When Br$_5$Cs$_3$Mg in I4/mcm is calculated with PBEsol+U (remark: doubtful), the hole conductivity effective mass (directional harmonic mean) is 2.252 m_e.
When AlGaInP$_3$ in P3m1 is calculated with PBEsol, the hole conductivity effective mass (directional harmonic mean) is 0.238 m_e, the arithmetic mean of the Voigt and Reuss shear moduli is 42.07 GPa, the VRH-averaged elastic modulus E is 107.0 GPa, the elastic stiffness c11 is 139.9 GPa and the elastic stiffness c12 is 48.57 GPa.